First-principles data

When CaZrWO6 in P312 is calculated with HSE06, the calculated energy band gap is 5.01 eV. We ran PBEsol+D3(BJ) on intermetallic Sr₅La in P4/mmm, no. 123 and found that its calculated energy band gap is 0.00 eV. We ran PBEsol on intermetallic FeIr₃ in Pm3̄m, no. 221 (+1.5% uniaxial strain along [110]) and found that its calculated energy band gap is 0.00 eV. We ran revM06 on barium strontium thallium telluride (BaSrTl₄Te₄) in P2/m, no. 10 and found that its calculated energy band gap is 2.85 eV. When ordered VSe₀.₂₅Te₁.₇₅ in P3m1, no. 156 (on the lattice of Mo4SeTe7) is calculated with vdW-DF2, the calculated energy band gap is 0.00 eV. We ran r2SCAN+D3(BJ) on Al₂BAs₃ in Imm2, no. 44 (+1.5% shear strain between [001] and [100]) and found that its calculated energy band gap is 1.01 eV. We ran HSE06 on W3CrO12 in Cm (remark: doubtful: the cell's symmetry or starting geometry may have kept it from a lower structure) and found that its calculated energy band gap is 2.45 eV. When Zn2GaAl in C2/m (-2.4% biaxial strain in the (001) plane) is calculated with HSE06, the calculated energy band gap is 0.00 eV. We ran r2SCAN on Au2NbSe in R-3m and found that its calculated energy band gap is 0.00 eV. When Nb₂Mo₂Cr₆CoNi in P2/m, no. 10 is calculated with HSEsol, the calculated energy band gap is 0.00 eV. We ran BEEF-vdW on gallium scandium nitride (GaSc₂N₃) in Cmcm, no. 63 and found that its calculated energy band gap is 1.22 eV. We ran HSE06 on Y₂C₃N₆ in C2/m, no. 12 (+2% uniaxial strain along [010]) and found that its calculated energy band gap is 3.72 eV. When C₁₄H₁₄F₂N₂OZn in P1̄, no. 2 is calculated with r2SCAN+D3(BJ)-ATM, the calculated energy band gap is 2.02 eV. We ran PBEsol on Cs₂BaSrTe₂F₂ in P4mm, no. 99 (at 4.5 GPa) and found that its calculated energy band gap is 1.13 eV. We ran revTPSS on intermetallic Pt₇Pd in Fm3̄m, no. 225 (at 12 GPa) and found that its calculated energy band gap is 0.00 eV. We ran LDA on Zn₆Se₄TeS in C222, no. 21 and found that its calculated energy band gap is 1.40 eV. We ran r2SCAN on ZrTiFe₂Ir₂Ga₂ in I4̄, no. 82 and found that its calculated energy band gap is 0.00 eV. We ran WC on a sheet of W₃NbS₇Se and found that its calculated energy band gap is 0.00 eV. We ran PBEsol+DMFT on LaRhNiSnSb in P4/nmm, no. 129 (-2% biaxial strain in the (100) plane) and found that its calculated energy band gap is 0.00 eV. When Mg6GaAl in P4/mmm is calculated with TPSS, the calculated energy band gap is 0.00 eV. When Be₂Zn₂STe₃ in Pmm2, no. 25 (at 1.5 GPa) is calculated with HSE06, the calculated energy band gap is 2.35 eV. We ran optB86b-vdW on intermetallic Ir₇RhNi₂ in P3m1, no. 156 (+3% uniaxial strain along [0001]) and found that its calculated energy band gap is 0.00 eV. We ran r2SCAN0 on tantalum niobium vanadium oxide (TaNb₂VO₁₀) in Cm, no. 8 (at 8 GPa) and found that its calculated energy band gap is 3.76 eV. We ran LAK on Sn₃Si₃C₄Ge₂ in Cm, no. 8 and found that its calculated energy band gap is 0.00 eV.